Simulation summary

LaGaOSe2 (space group Pbcm)
functional: r2SCAN
mean high-frequency relative permittivity: 7.301
directionally averaged long-wavelength refractive index: 2.702

rhombohedral BaIr (space group R-3m)
functional: r2SCAN
remark: doubtful: the run may have ended in a false, metastable or unconverged electronic or spin state
lattice parameter c: 26.35 angstrom
density: 7.457 g/cc

tetragonal Ta2Pd (space group I4/mcm)
functional: r²SCAN+rVV10
density of electronic states g(E) within roughly 0.2 eV on either side of the Fermi level: 0.866 states/eV per atom

hexagonal MoAs2 (molybdenum diarsenide) (space group P6_3/mmc), in the unit cell of CrAs2
functional: r2SCAN
softest optical mode frequency at q = 0 (negative if unstable): 51.94 cm⁻¹